DFT results

With r2SCAN meta-GGA, we obtain for tetragonal La2MnPt4Si3 (P-4m2, No. 115) a Pt 5d PDOS per atom integrated over occupied states of 8.9, an EF-referenced center of mass of the occupied Pt 5d partial DOS of -4.12 eV, a Si 3p PDOS per atom integrated over occupied states of 2.9 and an EF-referenced center of mass of the occupied Si 3p partial DOS of -3.82 eV. With r2SCAN meta-GGA, we obtain for trigonal PtRhSn2 (P-3m1, No. 164) an absorptive part of the interband relative permittivity at 3 eV of 9.1 and an absorptive part of the interband relative permittivity at 5 eV of 9.7. Calculations on Nb6CoRu (Pm-3) with r2SCAN meta-GGA yield a Nb 4d projected DOS at the Fermi level (states/eV per Nb atom) of 0.61, a Co 3d projected DOS at the Fermi level (states/eV per Co atom) of 0.77 and a Ru 4d projected DOS at the Fermi level (states/eV per Ru atom) of 0.36. With r2SCAN meta-GGA, we obtain for orthorhombic CaPRhSr (Amm2, No. 38) a minimum Rh–P interatomic distance of 2.36 angstrom, a minimum Ca–P interatomic distance of 2.86 angstrom and a minimum Sr–Rh interatomic distance of 2.93 angstrom. With r2SCAN meta-GGA, we obtain for T′-samarium copper oxide a mn* parallel to the (001) plane of 0.56 mₑ. Calculations on KAgCO3 (Ibca) with r2SCAN meta-GGA yield an energy above the convex hull of 0.0 meV/atom, a cohesive energy (E_coh) of 4.73 eV atom⁻¹ and a mass per unit volume of 4.00 g/cm^3. Experiment gives KAgCO3 (phase not stated) a density of 3.769 g/cm³. With r2SCAN meta-GGA, we obtain for VCo (Pm-3m) a V local moment of 0.48 μB and a Co local moment of 1.56 μB. With r2SCAN meta-GGA, we obtain for PbYIO6 (P-31c) an energy above the convex hull of 37 meV/atom, a cohesive energy (E_coh) of 4.36 eV atom⁻¹, a mass per unit volume of 6.20 g/cm^3 and a formation energy with SOC of -1.507 eV atom⁻¹. Calculations on tetragonal Cu2In2NiPtZr2 (P-4m2, No. 115) with r2SCAN meta-GGA yield an average Bader volume of Zr of 13.8 Å³, an average Bader volume of Ni of 16.3 Å³, an average Bader volume of Pt of 22.9 Å³, an average Bader volume of Cu of 14.9 Å³ and an average Bader volume of In of 17.8 Å³. With r2SCAN+rVV10, we obtain for triclinic C16H48Si8 (P-1, No. 2) a ΔHf of -0.19 eV atom⁻¹. Calculations on trigonal cuprous phosphate (P-3m1, No. 164) with r2SCAN meta-GGA yield an average Bader volume of Cu of 12.0 Å³, an average Bader volume of P of 2.8 Å³ and an average Bader volume of O of 13.0 Å³. With r2SCAN meta-GGA, we obtain for tetragonal In5MgNi (P4/mmm, No. 123) a mean imaginary dielectric constant ε₂ due to interband transitions at wavelengths of 800 to 2500 nm of 55. With r2SCAN meta-GGA, we obtain for tetragonal Hf4Ir5Mg (P4/mmm, No. 123) a CIELAB lightness of 71, a colour parameter a* of 8, a yellowness (b*) of 5 and a chroma C* of 9. With r2SCAN meta-GGA, we obtain for monoclinic Ge2La2Pd3 (C2/m, No. 12) a CIELAB lightness of 75, a colour parameter a* of 4, a yellowness (b*) of -1 and a chroma C* of 4. With r2SCAN meta-GGA, we obtain for hexagonal N2SnY3 (P63/mmc, No. 194) a N 2p PDOS per atom integrated over occupied states of 4.1 and an EF-referenced center of mass of the occupied N 2p partial DOS of -3.68 eV. Calculations on Zr2RuGa3 (P63/mmc) with r2SCAN meta-GGA yield a main component Vzz of the EFG tensor at Zr of 2.50 ×10²¹ V/m², a Zr quadrupolar asymmetry parameter ηQ of 0.00, a Zr NQCC (absolute value) of 10.6 MHz, a highest-frequency Zr NQR line of 3.19 MHz, a main component Vzz of the EFG tensor at Ru of 4.82 ×10²¹ V/m² and a Ru quadrupolar asymmetry parameter ηQ of 0.00. Calculations on hexagonal C2GaMo4Zn (P-6m2, No. 187) with r2SCAN meta-GGA yield an absorptive part of the interband relative permittivity at 0.5 eV of 24, an absorptive part of the interband relative permittivity at 0.75 eV of 25, an absorptive part of the interband relative permittivity at 1 eV of 31, an absorptive part of the interband relative permittivity at 1.25 eV of 34, an absorptive part of the interband relative permittivity at 1.5 eV of 28 and an absorptive part of the interband relative permittivity at 2 eV of 16. With r2SCAN meta-GGA, we obtain for orthorhombic CaMnP2 (Pnma, No. 62) a g(EF) of 0.048 per eV per atom. Calculations on monoclinic Ca2Fe5Mn3O24Sr6 (P2, No. 3) with r2SCAN+U yield a ΔHf of -2.33 eV atom⁻¹. Calculations on the 119Sn Mössbauer spectrum of Nb4SnB3 (P63/mmc) with r2SCAN meta-GGA yield a Sn Mössbauer isomer shift with respect to CaSnO3 or SnO2 of 1.92 mm/s, a ΔEQ(Sn) of 2.18 mm/s, a main component Vzz of the EFG tensor at Sn of -26.3 ×10²¹ V/m² and a Sn quadrupolar asymmetry parameter ηQ of 0.00. With r2SCAN+SOC, we obtain for triclinic FO4RhS (P-1, No. 2) a band gap Eg including spin-orbit coupling (r2SCAN) of 1.59 eV. Calculations on trigonal BaCaIn2Pd2 (P-3m1, No. 164) with r2SCAN meta-GGA yield a width of the hyperbolic frequency range of 0.00 eV and a mean imaginary dielectric constant ε₂ due to interband transitions at wavelengths of 800 to 2500 nm of 27. Calculations on MgPdIn (Pnma) with r2SCAN meta-GGA yield a C_abs/V of a small sphere in water (400–700 nm) of 19 μm²/μm³ and a C_abs/V of a small sphere in water (700–1350 nm) of 4.1 μm²/μm³. Calculations on tetragonal Ca2NSnSr (P4/mmm, No. 123) with r2SCAN+rVV10 yield a saturation magnetization of 0.018 T and a P(EF) of -16 %. With r2SCAN meta-GGA, we obtain for Ni2Cu3Zn3 (Pmmm) a CIELAB lightness of 82, a colour parameter a* of -3, a yellowness (b*) of 2 and a chroma C* of 3. Calculations on cubic AuPd4Y (F-43m, No. 216) with r2SCAN meta-GGA yield a stiffness coefficient c11 of 211 GPa, a stiffness coefficient c12 of 118 GPa and a stiffness coefficient c44 of 63.4 GPa. With r2SCAN meta-GGA, we obtain for cubic Co6Sc12Zn (Im-3, No. 204) a Sc 3d PDOS per atom integrated over occupied states of 1.9, an EF-referenced center of mass of the occupied Sc 3d partial DOS of -1.40 eV, a Co 3d PDOS per atom integrated over occupied states of 8.0, an EF-referenced center of mass of the occupied Co 3d partial DOS of -1.93 eV, a Zn 3d PDOS per atom integrated over occupied states of 9.9 and an EF-referenced center of mass of the occupied Zn 3d partial DOS of -6.69 eV. Calculations on cubic AuCuPdSc (F-43m, No. 216) with r2SCAN meta-GGA yield a minimum Pd–Cu interatomic distance of 2.75 angstrom, a minimum Sc–Au interatomic distance of 2.75 angstrom and a minimum Sc–Pd interatomic distance of 2.75 angstrom. With r2SCAN meta-GGA, we obtain for La2ZnGa7 (P-4m2) a Zn NQCC (absolute value) of 12.9 MHz and a highest-frequency Zn NQR line of 3.88 MHz. With r2SCAN meta-GGA, we obtain for hexagonal Fe3Ge2Y (P63/mmc, No. 194) a mean atoms-in-molecules (AIM) charge on Y of 1.67 e, a mean atoms-in-molecules (AIM) charge on Fe of 0.04 e and a mean atoms-in-molecules (AIM) charge on Ge of -0.90 e. Calculations on triclinic Al9BaMn2O20PbSr (P1, No. 1) with r2SCAN+U yield a Sr NQCC (absolute value) of 38.5 MHz, a highest-frequency Sr NQR line of 6.40 MHz, a main component Vzz of the EFG tensor at Pb of -25.1 ×10²¹ V/m² and a Pb quadrupolar asymmetry parameter ηQ of 0.17. With r2SCAN meta-GGA, we obtain for tetragonal LaNiPdSb2 (P4/nmm, No. 129) a g(EF) of 0.45 per eV per atom.